Calculated properties

methylated a-SiO2 (SiOCH model) with 2.8 Si-CH3 and 1.4 OH per nm², reaction O-H* + Ru(dmbd)(CO)3 → O-Ru(CO)3(dmbd·H)* (Ru(dmbd)(CO)3 = tricarbonyl(2,3-dimethylbutadiene)ruthenium), supercell area of 1.45 nm² by optB88-vdW//r2SCAN+rVV10 (remark: r2SCAN+rVV10 missed its lab check on barriers; a lower path may exist; one patch of a glass that a learned potential made; the slab may have a lower form) -> activation energy from the adsorbed state 1.19 eV, ΔE‡ relative to the separated reactants 0.30 eV
the Σ55 (9-52)[11-2] symmetric tilt grain boundary in fcc Ir by RPBE (remark: the same calculation in r2SCAN missed its lab check) -> γ_GB 1.716 J/m^2
a-InZnO (In:Zn = 5:1), O vacancy (charge +1; the missing O was bonded to 4 In; nearest metals In at 1.9 Å, In at 2.1 Å, In at 2.4 Å, In at 2.9 Å and In at 3.7 Å) by DFT-HSE06 (remark: not checked against measurements; a learned potential made the glass; it may ionize in a larger cell) -> relative energy referenced to the average of the two adjacent charge states (if positive, not stable at any Fermi level) 0.47 eV
electron-induced heterolysis CF3COOH → CF3CO⁺ + OH⁻ in the gas phase, parent molecule: trifluoroacetic acid by ωB97M-V//ωB97X-D3(BJ) (remark: not checked against measurements) -> E_th (thermochemical, 0 K) 11.51 eV
InGaZnO4 (space group P2/m), N-on-O substitution (NO), Ga and Zn ordered in rows, charge 0, spin 1/2, on the O site with 2 Ga and 2 Zn at a mean 2.03 Å, about Cs symmetry, nucleus: In with 6 O at 2.14 to 2.22 Å, 3.22 Å from the atom with the most spin by r2SCAN on HSE06 geometries -> ¹¹⁵In nuclear quadrupole coupling constant 145 MHz, ∫(ρ↑ − ρ↓) dV over the atom's Voronoi cell -0.002 electrons
GaN(000-1) surface with hydrogen adatoms, reaction H* → H(g) (desorption of a radical) at a surface N atom, θ_H = 0.75 ML, cell area 1.05 nm² by HSE06-D3(BJ)//r2SCAN+rVV10 (remark: not checked against measurements) -> reaction energy for desorption 4.85 eV
a-HfO2 with a surface OH coverage of 6.7 per nm², reaction O-H* + Hf(NMe2)4 → O-Hf(NMe2)3* + HNMe2 (Hf(NMe2)4 = tetrakis(dimethylamido)hafnium), supercell area of 1.19 nm² by ωB97M-V//r2SCAN+rVV10 (remark: not checked against measurements; one patch of a glass that a learned potential made) -> reaction energy from the separated reactants to the adsorbed products -3.37 eV, reaction energy from the separated reactants to the separated products -2.20 eV, ΔE_des (gaseous product) 1.17 eV
dissociative electron ionization of gaseous Si(O)H(OH) to OH, rearranged Si(O)H⁺ and 2e⁻ by CCSD(T)//ωB97X-D3(BJ) (remark: not checked against measurements) -> E_th (thermochemical, 0 K) 11.71 eV